Calculated properties

| crystal | space group | theory | remark | ΔHf [eV/atom] |
|---|---|---|---|---|
| BaHBr₂ | No. 10 | PET-MAD-S 1.6 (machine-learned potential) | - | -2.0 |
| Mo₂Si₅C₇ | No. 160 | DFT (LDA) | doubtful: it includes the strain energy of another functional's geometry | 0.0 |
| Pb₃CdSSe₃ | No. 44 | hybrid DFT (HSE06) | doubtful: it includes the strain energy of another functional's geometry | -0.5 |
| La₂PtPd | No. 166 | PET-MAD-S 1.6 (machine-learned potential) | - | -1.0 |
| CuAgGeS3 | P1 | DFT (r2SCAN) | - | -0.4 |
| Y₃Si₂ | No. 127 | DFT (PBEsol) | - | -0.8 |
| Pd13Te3 | Fd-3m | r²SCAN+SOC | doubtful: it includes the strain energy of another functional's geometry | -0.2 |
| ZrNiGe | Pnma | DFT (PBEsol) | - | -0.9 |
| In₂Ga₂SSe₃ | No. 6 | DFT (LDA) | doubtful: it includes the strain energy of another functional's geometry | -0.5 |
| Ta5Nb2 | I4/mmm | hybrid DFT (HSE06) | doubtful: it includes the strain energy of another functional's geometry | 0.0 |
| PbPo (lead polonide) | No. 225 | r²SCAN+rVV10 | - | -0.3 |
| SrCaAuAl | Amm2 | DFT (LDA) | doubtful: it includes the strain energy of another functional's geometry | -0.5 |
| Rb₄In₄PoTe₃ | No. 8 | DFT (PBEsol) | - | -0.6 |
| Cs₂Sn₂O₃ | No. 166 | TPSS | - | -1.5 |
| Zr₄C₂SbS | No. 187 | PET-OMat-S (machine-learned potential) | - | -1.1 |
| Hg3Zn4Te7 | Cm | DFT (PBEsol) | - | -0.3 |
| Mg₂HgZn₂Te₅ | No. 44 | DFT (PBEsol) | - | -0.5 |
| Mg₄IrPdIn₂ | No. 187 | DFT (r2SCAN) | - | -0.4 |
| SnSbO₂Cl | No. 63 | DFT (PBEsol) | - | -1.3 |
| WCoPt | No. 44 | DFT (LDA) | doubtful: it includes the strain energy of another functional's geometry | -0.2 |
| Li14Cu2O9 | P-3 | DFT (PBEsol) | - | -1.6 |
| ZrNb₂C₂ | No. 71 | PET-OMAD-S (machine-learned potential) | - | -0.7 |
| Hf4Sb2AsP | P-3m1 | hybrid DFT (HSE06) | doubtful: it includes the strain energy of another functional's geometry | -1.0 |
| Hf₃ZrMn₂GaSb₂ | No. 38 | PET-OMat-S (machine-learned potential) | not the ground state | -0.2 |
| HfZrNb2Se6Te2 | Pm | revTPSS | doubtful: it includes the strain energy of another functional's geometry | -1.0 |
| Cs₄H₂FBr | No. 47 | DFT (LDA) | - | -1.3 |
| Hf2PdS6 | P-1 | DFT (LDA) | doubtful: it includes the strain energy of another functional's geometry | -1.2 |
| PdFe₆ | No. 12 | DFT (PBEsol) | - | 0.0 |
| Sc₅ZrAu₄ | No. 123 | hybrid DFT (HSE06) | doubtful: it includes the strain energy of another functional's geometry | -0.7 |
| In₃GaSe₄ | No. 156 | r²SCAN+rVV10 | doubtful: it includes the strain energy of another functional's geometry | -0.6 |
| Au₅Cu₄Ga₂ | No. 12 | SevenNet-l3i5 (machine-learned potential) | - | -0.1 |
| Al2In4N4SbP | Cm | BEEF-vdW | - | -0.1 |